Ta₃Cr in P4/mmm, tetragonal, under biaxial strain of +2% in the (100) plane, other dimensions fixed by HSE06 => average DOS within approximately ±0.2 eV of the Fermi level 0.873 states/eV per atom, mean Fermi speed 4.618 10⁵ m/s, ΔE vs. the undeformed cell 18.19 meV per atom, average in-plane stress (tensile positive) 8.604 GPa
Ta₂Se in P4/nmm, tetragonal, uniaxially strained by -2.4% along [110] by r2SCAN+rVV10 => average DOS within approximately ±0.2 eV of the Fermi level 0.612 states/eV per atom